formula & symmetry & system & theory & remark & result \\
\hline
metathesis reaction Mo(CH$_{3}$)$_{2}$F$_{4}$ + Al(CH$_{3}$)$_{3}$ → Mo(CH$_{3}$)$_{3}$F$_{3}$ + Al(CH$_{3}$)$_{2}$F in the gas phase & - & - & PW6B95-D3(BJ)//ωB97X-D3(BJ) & not checked against measurements; a lower saddle may exist & activation enthalpy at 298 K relative to the separated reactants on the singlet surface -41.5 kJ mol⁻¹ \\
ZrSi$_{2}$ (zirconium disilicide) & Cmcm & vacancy-mediated migration of Ni, substitutional on the Si site, bound to V_Si, lattice parameters c < a < b & RPBE on r²SCAN geometries & not checked against measurements & solute–vacancy binding energy (positive = attractive) -0.29 eV \\
Al$_{3}$InAs$_{4}$ & P$\bar{4}$3m & Ti in an interstitial position (Ti$_{i}$), alloy with an ordered atomic arrangement & r²SCAN & the spin is unsure; a lower state may be missing & unpaired-electron count n$_{unp}$ at a net charge of +4 0.0; unpaired-electron count n$_{unp}$ at a net charge of +3 1; unpaired-electron count n$_{unp}$ at a net charge of +2 2; unpaired-electron count n$_{unp}$ at a net charge of +1 3; local magnetic moment on the Ti atom in charge state +3, within its PAW sphere 0.77 μB; local magnetic moment on the Ti atom in charge state +2, within its PAW sphere 1.47 μB \\
4H-silicon carbide & - & Ta in an interstitial position (Ta$_{i}$), 4H polytype, charge +2, spin 1/2, about Cs symmetry, nucleus: C with 4 Si at 1.86 to 2.06 Å and 1 Ta at 2.19 Å, 2.19 Å from the atom with the most spin, mean of 2 alike & HSE06 & - & ¹³C hyperfine A-tensor eigenvalue closest to zero -4.48 MHz; ¹³C hyperfine tensor eigenvalue with the second-largest absolute value -5.04 MHz; largest-magnitude principal component of the carbon-13 HFC tensor 11.1 MHz; core contribution to A$_{iso}$(¹³C) -5.80 MHz \\
transition state for the gas-phase silylation reaction MoBr$_{4}$ + Si$_{2}$Cl$_{6}$ → Mo(SiCl$_{3}$)Br$_{3}$ + SiBrCl$_{3}$ & - & on the S = 1 surface & ωB97X-D3(BJ) & - & magnitude of the imaginary wavenumber 41 cm-1; d(Mo–Cl) of the additional bond between the reactants 2.56 Å; Mayer bond order of the extra molybdenum–chlorine bond connecting the two reactant fragments 0.49; d(Mo–Si) of the additional bond between the reactants 2.75 Å; Mayer bond order of the extra molybdenum–silicon bond connecting the two reactant fragments 0.50; Hirshfeld fragment charge (first reactant) -0.07 e \\
c-indium oxide & - & vanadium substitutional on In, charge +1, spin 1/2, on the In site with 6 O at a mean 2.19 Å, about C2 symmetry, nucleus: In with 6 O at 2.13 to 2.26 Å, 3.35 Å from the atom with the most spin, mean of 2 alike & PBEsol on HSE06 geometries & the isotropic part lacks core polarization & indium-115 isotropic HFC constant 260 MHz; anisotropic ¹¹⁵In hyperfine interaction constant b (A∥ = a + 2b) 2.98 MHz \\
α-quartz silica & P3$_{2}$21 & Tc substitutional on Si (TcSi), spin state with total moment 3 μB for defect charge 0 and 4 μB for defect charge -1 & r²SCAN & - & ΔQ (0/-1) 4.58 amu^½ Å; maximum ionic displacement between the 0 and -1 charge states 0.44 Å \\
the intermediate in the aqueous cleavage of the Ge-O bond of Ge(OH)3-OSiH3 (a cluster model of SiGe's oxide) by HF2⁻ & - & no further explicit waters, etchant at 1 mol/L, associative path; at this point: adduct & ωB97M-V/SMD//B3LYP-D4 & - & bond order (Wiberg) of the Ge–O linkage to the departing fragment 0.68; IAO partial charge of the central Ge 1.76 e; IAO charge q(O) of the leaving atom -0.99 e; Wiberg bond order (WBO) of the new germanium–fluorine bond 0.45 \\
tin at the coincidence-site-lattice interface between ruthenium (0001) and titanium (0001) & - & 1.01 nm² of interface per solute atom, supercell with 16:13 surface cells, rotation angle 13.9°, in-plane strains in Ti of 2.2% and 2.2% & RPBE & the same calculation in r2SCAN missed its lab check; an idealized interface, with no sites tried inside the Ti; the conductor would break within itself first & Rice-Wang ΔW$_{sep}$ per solute, solute retained on the cleaved Ti surface (< 0 embrittling) -1.12 eV \\
In-Ga-Zn oxide (amorphous, 1:1:4 metal atomic ratio) & - & O atom (neighbours Zn at 1.88 Å (which has 4 O), In at 2.06 Å (3 O), In at 2.14 Å (5 O); 2.91 Å from the defect) at an O vacancy with one H 3.6 Å away (charge 0; as H on metal; the missing O was bonded to 2 In and 2 Zn; the metals nearest to the vacant site are In at 1.9 Å, In at 2.2 Å, Zn at 2.3 Å, Zn at 2.5 Å and In at 3.5 Å) & r²SCAN & a learned potential made the glass; it may ionize in a larger cell; this form is never the stable one in HSE06 & s-orbital spin population in the atom's PAW sphere 0.007 electrons; p-projected spin density integrated over the atomic PAW sphere 0.061 electrons \\
β-Si3N4(0001) with 6.0 NH2 and 6.0 NH per nm² & - & band of the antisymmetric Si-C stretch of CH3 bonded to Si (mixed with the rock of CH3 bonded to Si; 2 modes per cell) at the reacting site after the step N-H* + SiMe3Cl → N-SiMe3* + HCl, 1.5 nm² cell & PBEsol & not checked against measurements; the product may have lower forms; less sure, as it couples to atoms that were held; rough, from few k-points & sum of the two in-plane components of the infrared intensity per cell 140 km/mol \\
O vacancy near the interface of SiO$_{2}$ on the polar faces of Al$_{0.25}$Ga$_{0.75}$N & - & 2.6 Å into the amorphous SiO2 from interface 1, the metal face, (0001), of Al0.25Ga0.75N against SiO2, at a site bonded to 2 Si, Fermi level at the VBM of Al0.25Ga0.75N, against O2 molecules & r²SCAN & one site in one model; not checked against measurements & formation energy of the defect with charge q = +2 3.49 eV; formation energy of the defect with charge q = +1 4.70 eV; formation energy of the defect with charge q = 0 5.10 eV \\
β-gallium oxide & - & Ti substitutional on Ga (TiGa), charge 0, spin 1/2, on the Ga site with 6 O at a mean 2.00 Å, about Cs symmetry, nucleus: O with 2 Ga at 1.84 Å and 1 Ti at 1.96 Å, 1.96 Å from the atom with the most spin & r²SCAN on HSE06 geometries & in a test radical the isotropic part was over 25% off the all-electron value & isotropic hyperfine parameter a for ¹⁷O 5.22 MHz; electron–nuclear dipolar coupling constant T for ¹⁷O (A∥ = A$_{iso}$ + 2T) 0.61 MHz \\
the first intermediate in the aqueous cleavage of the Ge-Ge bond of Ge(OGeH3)3-GeH3 (a cluster model of germanium under its native oxide) by HF & - & 3 further explicit waters, etchant at 1 mol/L, associative path; at this point: adduct & B3LYP-D4/C-PCM & - & r(Ge–Ge_leaving) 2.435 Å; Ge–F bond distance (new bond) 1.985 Å; bond angle between the newly attached and departing groups 85 ° \\
perovskite BaZrO3 with 6 Hf for Zr in 8 formula units & - & one quasi-random cell, stress-free, space group Pmma, pseudocubic axes a ≤ b ≤ c & LDA & the same calculation in PBEsol on the r2SCAN+rVV10 structure missed its lab check; its symmetry isn't settled & ε$_{∞}$ along a 4.78; bb component of the electronic dielectric tensor 4.78; optical-frequency dielectric constant for E ∥ c 4.82 \\
non-crystalline GeSe$_{2}$ & - & one N2 molecule, at one cell's bottleneck, in a ring of 10 Ge and 10 Se atoms, centred 2.47 Å from the nearest atom of the undisturbed glass, closest contact N to Se 2.96 Å, at the transition state & r²SCAN+rVV10 & a learned potential made the glass; the top is approximate, as no saddle converged & QTAIM charge of the molecule -0.05 e; molecular bond length d 1.114 Å; maximum atomic displacement of the glass 0.50 Å; strain energy of the glass network 0.32 eV \\
substitutional Ni at a top-layer Si site of the Si/Ti-terminated Ti$_{5}$Si$_{3}$(0001) surface & - & - & r²SCAN+rVV10 on rescaled rev-vdW-DF2 geometries & the same calculation in rev-vdW-DF2 missed its lab check on pure metals; the slab may have a lower magnetic state & substitution energy E$_{sub}$ (Ni from FM bulk Ni, Si to bulk Si) 1.73 eV; impurity segregation energy, E(this site) − E(same site type 5.1 Å deep) -0.04 eV \\
zinc blende Zn$_{0.67}$Mg$_{0.33}$O with Se on 2.08% of the anion sites & - & zero pressure, one Zn$_{32}$Mg$_{16}$O$_{47}$Se SQS & r²SCAN+rVV10 & not checked against measurements & energy relative to the wurtzite phase 26.4 meV per formula unit \\
HfSiO4 & I41/amd & Ti on Hf's site next to a vacancy of Si, in its lowest form at each charge & DD-r²SCAN & the supercell may bias an open shell's anisotropy; not checked against measurements & minimum eigenvalue of the elastic dipole tensor P(q = -1), electron chemical potential at the VBM (positive for a defect that expands the host) -1.8 eV; intermediate principal component of the defect elastic dipole in charge state -1, Fermi energy at the valence-band maximum, positive for a defect that expands the host 4.0 eV; highest elastic dipole principal value for the defect with charge -1, Fermi level at the top of the valence band (expansion positive) 7.8 eV \\
a bilayer of ZrSSe (S-Zr-Se from the bottom) on GaSe in AbbA AcB stacking & - & sites lettered from the bottom, anions in capitals, strained to a common lattice & optB86b-vdW & not checked against measurements & potential step ΔV (upper minus lower vacuum) -195.4 mV \\
polar orthorhombic hafnium oxide & Pca2$_{1}$ & pair made of a Ti substitutional on Hf and H in an interstitial position (Ti$_{Hf}$–H$_{i}$), charge -3, spin 1, about C1 symmetry, nucleus: Hf with 7 O at 2.04 to 2.28 Å, 3.51 Å from the atom with the most spin & HSE06 & the electron may be partly the host's own & Voronoi spin population of the atom 0.002 electrons; d-orbital spin population in the atom's PAW sphere 0.002 electrons \\
amorphous In-Ga-Zn oxide (In:Ga:Zn = 3:2:1) & - & O atom (of those within 4 Å) whose 1s level changes most at an O vacancy holding two H (charge 0) & HSE06 ΔSCF on r²SCAN geometries & not checked against measurements; a learned potential made the glass; some sites include a lasting rearrangement of the glass & average O 1s binding energy shift of 8 sites with respect to the O average in the defect-free film -0.09 eV; minimum ΔE$_{B}$(O 1s) over 8 sites, referenced to the mean for O in the defect-free film -0.89 eV; XPS binding-energy shift of O 1s from the oxygen average in the defect-free film (highest value among 8 sites) 1.03 eV; 1σ spread of the O 1s core-level binding-energy shift over 8 sites 0.61 eV \\
clean Cu(100) surface & - & surface Cu atom (bonded to 8 Cu, and to Cl and Hf of the adsorbate; 0.1 Å above the adsorbate-free surface's top heavy atom; one of 4 alike) beside intact adsorbed HfCl4, areal coverage of 0.99 per square nanometer & r²SCAN on r²SCAN+rVV10 geometries & - & Bader atomic charge q(Cu) in the electronic ground state 0.13 e; final-state partial charge on Cu from Bader analysis, including the charge of the core hole 0.62 e \\
GaN (gallium nitride) & - & pair made of a Mn substitutional on Ga and interstitial N (Mn$_{Ga}$–N$_{i}$), charge +1, spin 2, about Cs symmetry, nucleus: Ga with 4 N at 1.94 to 1.96 Å, 3.17 Å from the atom with the most spin, mean of 2 alike & HSE06 & a state with opposed spins is lower; not HSE06's ground state; the isotropic part lacks core polarization & isotropic hyperfine parameter a(⁶⁹Ga) 14.2 MHz; b(⁶⁹Ga) (axial hf term, A∥ = a + 2b) 1.15 MHz \\
zircon-type ZrSiO$_{4}$ & - & pair made of an O-site vacancy and H in an interstitial position (V$_{O}$–H$_{i}$), charge -2, spin 1/2, about C1 symmetry, nucleus: Zr with 1 H at 1.87 Å and 6 O at 2.23 to 2.66 Å, with the most spin & DD-PBE0 on HSE06 geometries & hardly checked against measurements for such a metal; much of the isotropic part may be the PAW potential's error; the isotropic part is numerically unsure by about 3 MHz; the orbital term is left out, and may be large; the isotropic part lacks core polarization & isotropic ⁹¹Zr HFCC 74.2 MHz \\
TaC (tantalum carbide) & Fm$\bar{3}$m & freestanding 2.23-nm-thick (100)-oriented thin film, 10-atomic-layer film with current flowing along [001] at 300 K & PBEsol on rescaled r²SCAN geometries & not checked against measurements & width-normalized ballistic conductance 25.9 G₀/nm; ballistic conductance normalised to cross-sectional area 0.903 ×10¹⁵ S/m²; bulk-normalized ballistic conductance per area 0.950; σ/σ$_{bulk}$ (same constant τ) 0.852 \\
amorphous Ga-Zn oxide (Ga:Zn = 1:1) & - & O atom (bonded to 2 Ga and 1 Zn at 1.83 to 2.01 Å), defect-free, quenched sample 6 & HSE06 on r²SCAN geometries & such values missed their lab check; a learned potential made the glass; the sign means little, as η is near 1 & ¹⁷O quadrupole coupling constant (C_Q) 4.90 MHz \\
near-interfacial In DB backed by one O and two As in the HfO$_{2}$/InAs(001) heterostructure (In-terminated substrate) & - & 0.3 Å into the InAs from interface 1, the upper cation-terminated (001) face of InAs against HfO2, total charge 0, reaction: among the atoms of In• + HF, a step that breaks As-In and F-H and forms As-H & LC-ωPBE & one path at one site in one model; a more direct path may be much lower; the start was held apart, and is no minimum; the path dips below its start; not checked against measurements & forward barrier height 0.34 eV \\
MoCl$_{4}$ on Si-terminated Mo$_{3}$Si(110) with 3.7 preadsorbed N(CH$_{3}$)$_{2}$ per nm² & - & A = 1.35 nm² & RPBE//rev-vdW-DF2 & the same calculation in rev-vdW-DF2 missed its lab check on clean surfaces; the layer rearranges into a higher form than its reference, and a lower one may exist; the search may have missed a lower arrangement of the layer & chemisorption or physisorption energy (negative if bound) -0.15 eV \\
YF$_{3}$(010) surface with one added formula unit of YF$_{3}$ & - & reaction Y* + F* + HCl(g) → YCl* + HF(g) at the added Y atom (originally bonded to 6 F), cell area 1.66 nm² & RPBE//r²SCAN+rVV10 & not checked against measurements & reaction energy for uptake of the ligand 0.15 eV \\
amorphous In-Ga-Zn oxide (In:Ga:Zn = 1:1:2) & - & O atom (bonded to 1 Ga and 3 Zn; 3.50 Å from the defect) at an O vacancy holding one H (charge +1; as H on metal; the missing O was bonded to 2 Ga and 1 Zn; nearest metals Ga at 1.7 Å, Zn at 2.1 Å, Ga at 2.4 Å, Zn at 3.5 Å and Zn at 3.6 Å) & r²SCAN & not checked against measurements; a learned potential made the glass; without the cell's charged background, about 0.2 eV higher per unit of positive charge; with the core hole its sign may differ & initial-state O 1s core-level binding energy shift relative to the O average in the defect-free film 0.75 eV; initial-state chemical shift of the O 1s XPS binding energy from the same atom's defect-free value 0.47 eV \\
metathesis reaction ZrCl$_{4}$ + BBr$_{3}$ → ZrBrCl$_{3}$ + BBr$_{2}$Cl in the gas phase & - & - & PW6B95-D3(BJ)//ωB97X-D3(BJ) & not checked against measurements & enthalpy of reaction at 298 K -11.3 kJ mol⁻¹ \\